Computed values

formula	symmetry	case	theory	ε⊥ (normal to the (11-20) plane) [%]
Ga5InN6	R3, No. 146	+0.8% (11-20) biaxial strain	PBE	-0.498
Sn4C3Ge	P3m1, No. 156	+1.5% (11-20) biaxial strain	PBEsol	-1.039
ScAuSe2	P3m1, No. 156	-1.2% (11-20) biaxial strain	PBEsol	1.173
HgCd2Mg2Se5	P3m1, No. 156	-1.5% (11-20) biaxial strain	PBE	1.632
delafossite InCuO2	R-3m, No. 166	+0.75% (11-20) biaxial strain	PBEsol	-0.765
Ni5Lu	P6/mmm, No. 191	-2.4% (11-20) biaxial strain	PBEsol	2.183
Na3As-type Na3Sb	-	-2.4% (11-20) biaxial strain	PBEsol	1.066
Tl8C4Te2SeS	R3m, No. 160	-1% (11-20) biaxial strain	PBEsol	0.897
Mo2Sn2SSe7	P3m1, No. 156	+0.8% (11-20) biaxial strain	rev-vdW-DF2	-0.332
wurtzite MgTe	-	-1% (11-20) biaxial strain	PBEsol	1.132
GdYTe2	P-6m2	+2.4% biaxial strain in the (11-20) plane	PBEsol	-1.817
CdS	P6_3/mmc, No. 194	+3% (11-20) biaxial strain	PBE	-2.927